Simulation summary

tetragonal intermetallic Fe2Cu3 in I4/mmm, No. 139 | DFT-r2SCAN | DOS within ~0.2 eV of EF 0.535 states/eV per atom | spin polarization near EF -53.16 % | maximum local spin moment 2.967 Bohr magnetons
orthorhombic ordered PbGe0.25Sn0.75 in Amm2, No. 38, -0.8% equibiaxial strain in (010) | DFT (LDA) | computed band gap Eg 0.00 eV
rhombohedral sodium rhodium sulfide NaRhS2 in R-3m, No. 166 | DFT-PBEsol | θD from the mean sound velocity 361.8 K
trigonal HfSnS2Te2 in P3m1, No. 156 | rev-vdW-DF2 | E_form -0.72 eV atom⁻¹
ScAuGe in F-43m | DFT-HSE06 | computed band gap Eg 0.51 eV
monoclinic Ba4ClF7 in Pm, No. 6 | DFT-r2SCAN | E_form -3.94 eV atom⁻¹
monoclinic ordered Zn0.5Hg0.5O in C2/c, No. 15, -1.5% equibiaxial strain in (001) | DFT-PBEsol | lowest ω_opt(Γ) (< 0 if imaginary) 41.52 cm-1
CaCu2Sn2 in C2/m | DFT (LDA) (remark: without LO-TO splitting) | top zone-centre optical mode 224 cm-1